When the reaction [C2H3O2]* + HfCpCl3 → Cl* + [C2H3O2]Hf(C5H5)Cl2 (HfCpCl3 = trichloro(cyclopentadienyl)hafnium) at a full inhibitor layer of acetic acid (bound by AcOH + NH2* → C2H3O2* + NH3; 4.3 per nm²), less one molecule per cell, on NH2/NH-terminated amorphous Si3N4 (4.3 NH2/nm², 4.3 NH/nm²) (1.16 nm² cell, gas at 10 Pa) is calculated with transition-state theory on optB88-vdW//r²SCAN+rVV10 (remark: not checked against measurements; its edge-sharing tetrahedra may be unusually reactive; one patch of a glass that a learned potential made; the slab has a lower form; with estimated vibrations), the log10 of the surface reaction rate constant relative to the adsorbed state, k in s⁻¹, T = 250 °C is -6.4.

When the reaction Ru(C6H6)(chd) → Ru(C6H6)* + chd (Ru(C6H6)(chd) = (benzene)(1,3-cyclohexadiene)ruthenium) at a full inhibitor layer of bis(dimethylamino)dimethylsilane (bound by SiMe2(NMe2)2 + H* → SiC4H12N* + C2H7N; 2.1 per nm²) on amorphous SiO2 with 4.1 OH/nm² (1.45 nm² cell, gas at 10 Pa) is calculated with transition-state theory on ωB97M-V//r²SCAN+rVV10 (remark: not checked against measurements; from a constrained structure, not a true saddle; includes a rearrangement of the surface; one patch of a glass that a learned potential made; the constraint may raise the top; the products lie above the transition state; the slab has a lower form; with estimated vibrations), the log10 of the surface reaction rate constant relative to the adsorbed state, k in s⁻¹, T = 250 °C is -19.9.

We ran transition-state theory on rev-vdW-DF2//r²SCAN+rVV10 on the reaction C3H9Si* + H2 → C3H10Si + H* at a full inhibitor layer of (diethylamino)trimethylsilane (bound by SiMe3(NEt2) + H* → SiC3H9* + C4H11N; 2.7 per nm²) on amorphous Al2O3 with 7.2 OH per nm² (1.11 nm² cell, gas at 10 Pa) (remark: r2SCAN+rVV10 missed its lab check on layers' densities and losses; one patch of a glass that a learned potential made; the slab has a lower form; with estimated vibrations) and found that its log10 of the surface reaction rate constant relative to the adsorbed state, k in s⁻¹, T = 250 °C is -11.3.

When the reaction [C6H6N]* + Hf(MeCp)2Me(OMe) → Me* + [C6H6N]Hf(MeCp)2(OMe)* (Hf(MeCp)2Me(OMe) = methoxo(methyl)bis(methylcyclopentadienyl)hafnium) at a full inhibitor layer of aniline (bound by aniline → C6H6N* + ½ H2; 1.9 per nm²) on clean Ru(0001) surface (1.57 nm² cell, gas at 10 Pa) is calculated with transition-state theory on rev-vdW-DF2//r²SCAN+rVV10 (remark: not checked against measurements; with estimated vibrations), the log10 of the surface reaction rate constant relative to the adsorbed state, k in s⁻¹, T = 250 °C is 5.8.

We ran transition-state theory on rev-vdW-DF2//r²SCAN+rVV10 on the reaction SiH2I2 → SiH2I* + I* at a full inhibitor layer of (dimethylamino)trimethylsilane (bound by SiMe3(NMe2) → SiC5H14N* + ½ H2; 2.0 per nm²) on clean W(110) surface (1.48 nm² cell, gas at 10 Pa) (remark: not checked against measurements; from a constrained structure, not a true saddle; the inhibitors move aside, over an unknown barrier; the top may be a constrained point on the way into the layer; with estimated vibrations) and found that its log10 of the surface reaction rate constant relative to the adsorbed state, k in s⁻¹, T = 400 °C is 6.8.

When the reaction Ge-H* + PH3 → Ge-PH2* + H2 on dimerized (100) face of Si0.5Ge0.5 (2×1 reconstruction, every dimer atom singly H-terminated) (1.22 nm² cell, gas at 10 Pa) is calculated with transition-state theory on ωB97M-V//r²SCAN+rVV10 (remark: r2SCAN+rVV10 missed its lab check on sticking probabilities; one random arrangement of the alloy; with estimated vibrations), the log10 of the surface reaction rate constant relative to the adsorbed state, k in s⁻¹, T = 250 °C is -13.2.

When the reaction GeH4 → GeH3* + H* (with the H going to the surface's O) on amorphous HfO2 with 6.7 OH/nm² (1.19 nm² cell, gas at 10 Pa) is calculated with transition-state theory on optB88-vdW//r²SCAN+rVV10 (remark: r2SCAN+rVV10 missed its lab check on sticking probabilities; one patch of a glass that a learned potential made; other bonds change too; with estimated vibrations), the log10 of the surface reaction rate constant relative to the adsorbed state, k in s⁻¹, T = 250 °C is 1.7.

When the reaction [C5H7O2]* + Mo(NMe2)4 → NMe2* + [C5H7O2]Mo(NMe2)3* (Mo(NMe2)4 = tetrakis(dimethylamido)molybdenum) at a full inhibitor layer of acetylacetone (enol) (bound by Hacac → C5H7O2* + ½ H2; 3.3 per nm²), less one molecule per cell, on clean Mo(110) surface (1.54 nm² cell, gas at 10 Pa) is calculated with transition-state theory on optB88-vdW//r²SCAN+rVV10 (remark: not checked against measurements; an unconfirmed saddle; the reference layer relaxed to a lower form; with estimated vibrations), the log10 of the surface reaction rate constant relative to the adsorbed state, k in s⁻¹, T = 250 °C is -24.7.

We ran transition-state theory on ωB97M-V//r²SCAN+rVV10 on the reaction O-H* + Ru(EtCp)2 → O-Ru(EtCp)* + EtCpH (Ru(EtCp)2 = bis(ethylcyclopentadienyl)ruthenium) at a full inhibitor layer of butylphosphonic acid (bound by BuPO3H2 + OH* → PC4H10O3* + H2O; 4.5 per nm²), less one molecule per cell, on hydroxylated ZrO2(-111) in the monoclinic phase, with 4.5 bridging OH/nm² (1.33 nm² cell, gas at 10 Pa) (remark: not checked against measurements; from a constrained structure, not a true saddle; the reference layer relaxed to a lower form; with estimated vibrations) and found that its log10 of the surface reaction rate constant relative to the adsorbed state, k in s⁻¹, T = 250 °C is -41.1.